Relaxed structures from a DFT study of monolayer GaSe-type AlSe on a polar monolayer of α-In2Se3-type Ga2Se3; 1×1 on 1×1 cells, the polar layer strained to fit

They can include metastable forms, forms that only their symmetry keeps from distorting, and reference structures, such as a clean host or a free molecule. Many lattices were held, and may come from another functional.

A free-standing sheet (2 Ga and 3 Se atoms), relaxed in rev-vdW-DF2:
5
Lattice="3.2521 -1.8776 0 3.2521 1.8776 0 0 0 21" pbc="T T F"
Se 0 0 7.294
Ga 2.168 0 8.472
Se 2.168 0 10.822
Ga 4.336 0 12.434
Se 0 0 13.705

A free-standing sheet (2 Al, 2 Ga and 5 Se atoms), loosely relaxed in rev-vdW-DF2:
9
Lattice="3.2521 -1.8776 0 3.2521 1.8776 0 0 0 29" pbc="T T F"
Se 4.336 0 6.94
Ga 0 0 8.117
Se 0 0 10.468
Ga 2.168 0 12.08
Se 4.336 0 13.356
Se 4.336 0 17.144
Al 0 0 18.316
Al 0 0 20.894
Se 4.336 0 22.065

A free-standing sheet (2 Al, 2 Ga and 5 Se atoms), loosely relaxed in rev-vdW-DF2:
9
Lattice="3.2521 -1.8776 0 3.2521 1.8776 0 0 0 29" pbc="T T F"
Se 4.336 0 7.228
Ga 0 0 8.405
Se 0 0 10.758
Ga 2.168 0 12.366
Se 4.336 0 13.641
Se 2.168 0 16.871
Al 4.336 0 18.043
Al 4.336 0 20.622
Se 2.168 0 21.793

A free-standing sheet (2 Al, 2 Ga and 5 Se atoms), loosely relaxed in rev-vdW-DF2:
9
Lattice="3.2521 -1.8776 0 3.2521 1.8776 0 0 0 29" pbc="T T F"
Se 4.336 0 7.241
Ga 0 0 8.419
Se 0 0 10.772
Ga 2.168 0 12.379
Se 4.336 0 13.655
Se 2.168 0 16.854
Al 0 0 18.026
Al 0 0 20.605
Se 2.168 0 21.776

A free-standing sheet (2 Al, 2 Ga and 5 Se atoms), loosely relaxed in rev-vdW-DF2:
9
Lattice="3.2521 -1.8776 0 3.2521 1.8776 0 0 0 29" pbc="T T F"
Se 4.336 0 7.245
Ga 0 0 8.423
Se 0 0 10.775
Ga 2.168 0 12.385
Se 4.336 0 13.659
Se 0 0 16.848
Al 4.336 0 18.021
Al 4.336 0 20.6
Se 0 0 21.771

A free-standing sheet (2 Al, 2 Ga and 5 Se atoms), loosely relaxed in rev-vdW-DF2:
9
Lattice="3.2521 -1.8776 0 3.2521 1.8776 0 0 0 29" pbc="T T F"
Se 4.336 0 6.942
Ga 0 0 8.119
Se 0 0 10.47
Ga 2.168 0 12.082
Se 4.336 0 13.358
Se 4.336 0 17.141
Al 2.168 0 18.313
Al 2.168 0 20.892
Se 4.336 0 22.063

A free-standing sheet (2 Al, 2 Ga and 5 Se atoms), relaxed in r2SCAN+rVV10:
9
Lattice="3.24 -1.8706 0 3.24 1.8706 0 0 0 29" pbc="T T F"
Se 4.32 0 7.273
Ga 0 0 8.421
Se 0 0 10.744
Ga 2.16 0 12.35
Se 4.32 0 13.596
Se 0 0 16.883
Al 2.16 0 18.029
Al 2.16 0 20.605
Se 0 0 21.752

A free-standing sheet (2 Al, 2 Ga and 5 Se atoms), loosely relaxed in rev-vdW-DF2:
9
Lattice="3.2521 -1.8776 0 3.2521 1.8776 0 0 0 29" pbc="T T F"
Se 2.168 0 7.222
Ga 0 0 8.493
Se 4.336 0 10.105
Ga 4.336 0 12.456
Se 2.168 0 13.637
Se 4.336 0 16.876
Al 0 0 18.049
Al 0 0 20.629
Se 4.336 0 21.8

A free-standing sheet (2 Al, 2 Ga and 5 Se atoms), loosely relaxed in rev-vdW-DF2:
9
Lattice="3.2521 -1.8776 0 3.2521 1.8776 0 0 0 29" pbc="T T F"
Se 2.168 0 6.904
Ga 0 0 8.175
Se 4.336 0 9.787
Ga 4.336 0 12.138
Se 2.168 0 13.32
Se 2.168 0 17.188
Al 4.336 0 18.361
Al 4.336 0 20.939
Se 2.168 0 22.111

A free-standing sheet (2 Al, 2 Ga and 5 Se atoms), loosely relaxed in rev-vdW-DF2:
9
Lattice="3.2521 -1.8776 0 3.2521 1.8776 0 0 0 29" pbc="T T F"
Se 2.168 0 6.904
Ga 0 0 8.175
Se 4.336 0 9.787
Ga 4.336 0 12.138
Se 2.168 0 13.319
Se 2.168 0 17.188
Al 0 0 18.361
Al 0 0 20.94
Se 2.168 0 22.111

A free-standing sheet (2 Al, 2 Ga and 5 Se atoms), loosely relaxed in rev-vdW-DF2:
9
Lattice="3.2521 -1.8776 0 3.2521 1.8776 0 0 0 29" pbc="T T F"
Se 2.168 0 7.237
Ga 0 0 8.509
Se 4.336 0 10.12
Ga 4.336 0 12.472
Se 2.168 0 13.651
Se 0 0 16.858
Al 4.336 0 18.03
Al 4.336 0 20.61
Se 0 0 21.781

A free-standing sheet (2 Al, 2 Ga and 5 Se atoms), loosely relaxed in rev-vdW-DF2:
9
Lattice="3.2521 -1.8776 0 3.2521 1.8776 0 0 0 29" pbc="T T F"
Se 2.168 0 7.216
Ga 0 0 8.487
Se 4.336 0 10.099
Ga 4.336 0 12.451
Se 2.168 0 13.632
Se 4.336 0 16.883
Al 2.168 0 18.056
Al 2.168 0 20.636
Se 4.336 0 21.807

A free-standing sheet (2 Al, 2 Ga and 5 Se atoms), relaxed in r2SCAN+rVV10:
9
Lattice="3.24 -1.8706 0 3.24 1.8706 0 0 0 29" pbc="T T F"
Se 2.16 0 7.247
Ga 0 0 8.492
Se 4.32 0 10.099
Ga 4.32 0 12.421
Se 2.16 0 13.569
Se 0 0 16.916
Al 2.16 0 18.062
Al 2.16 0 20.639
Se 0 0 21.785

A free-standing sheet (2 Al, 2 Ga and 5 Se atoms), relaxed in rev-vdW-DF2:
9
Lattice="3.2521 -1.8776 0 3.2521 1.8776 0 0 0 29" pbc="T T F"
Se 4.336 0 7.253
Ga 0 0 8.43
Se 0 0 10.782
Ga 2.168 0 12.392
Se 4.336 0 13.666
Se 0 0 16.84
Al 2.168 0 18.011
Al 2.168 0 20.59
Se 0 0 21.761

A free-standing sheet (2 Al, 2 Ga and 5 Se atoms), relaxed in rev-vdW-DF2:
9
Lattice="3.2521 -1.8776 0 3.2521 1.8776 0 0 0 29" pbc="T T F"
Se 2.168 0 7.223
Ga 0 0 8.494
Se 4.336 0 10.106
Ga 4.336 0 12.457
Se 2.168 0 13.635
Se 0 0 16.877
Al 2.168 0 18.049
Al 2.168 0 20.628
Se 0 0 21.799

A free-standing sheet (2 Ga and 3 Se atoms), relaxed in optB86b-vdW:
5
Lattice="3.2475 -1.8749 0 3.2475 1.8749 0 0 0 21" pbc="T T F"
Se 0 0 7.296
Ga 2.165 0 8.474
Se 2.165 0 10.822
Ga 4.33 0 12.432
Se 0 0 13.703

A free-standing sheet (2 Al, 2 Ga and 5 Se atoms), relaxed in optB86b-vdW:
9
Lattice="3.2475 -1.8749 0 3.2475 1.8749 0 0 0 29" pbc="T T F"
Se 4.33 0 7.248
Ga 0 0 8.426
Se 0 0 10.775
Ga 2.165 0 12.384
Se 4.33 0 13.658
Se 0 0 16.839
Al 2.165 0 18.014
Al 2.165 0 20.593
Se 0 0 21.767

A free-standing sheet (2 Al, 2 Ga and 5 Se atoms), relaxed in optB86b-vdW:
9
Lattice="3.2475 -1.8749 0 3.2475 1.8749 0 0 0 29" pbc="T T F"
Se 2.165 0 7.219
Ga 0 0 8.491
Se 4.33 0 10.1
Ga 4.33 0 12.449
Se 2.165 0 13.629
Se 0 0 16.875
Al 2.165 0 18.05
Al 2.165 0 20.629
Se 0 0 21.803
